Simulation summary

[r²SCAN] Ca₂Mg₃Cu₄ [C2/m]: E_form = -0.1 eV per atom
[r2SCAN+rVV10] Na₂SrBr₄ [Imma]: E_form = -2.0 eV per atom
[r2SCAN+rVV10] ThPo₂I₂ [C2/m]: E_form = -1.0 eV per atom
[r²SCAN] PdPtAuBi [F4̄3m]: E_form = -0.1 eV per atom
[r²SCAN] CuAu₂F₁₂ [C2/c]: E_form = -1.2 eV per atom
[r2SCAN+rVV10] C₁₄H₁₈N₄O₂S₂Si [C2]: E_form = -0.2 eV per atom
[r²SCAN] KPb2F5 [Cmcm]: E_form = -2.6 eV per atom
[r2SCAN+rVV10] C₆H₈N₂ [P2₁/c]: E_form = -0.1 eV per atom
[r²SCAN] V₂CrNiIr₂Al₂ [P4̄m2]: E_form = -0.6 eV per atom
[r²SCAN] RbErBeF₆ [P2₁/m]: E_form = -3.9 eV per atom
[r²SCAN] K₄UO₅ [P1̄]: E_form = -2.5 eV per atom
[r²SCAN] La6RuRhPt2 [R3]: E_form = -0.7 eV per atom
[r²SCAN] SrHfZr₂N₄ [R3m]: E_form = -1.8 eV per atom
[r2SCAN+rVV10] C₁₄H₂₆Cu₂N₄O₁₀ [P1̄]: E_form = -0.5 eV per atom
[r²SCAN] LaRuPtGe₂ [P4/nmm]: E_form = -0.9 eV per atom
[r²SCAN] MgCu3Al9 [C2/m]: E_form = -0.1 eV per atom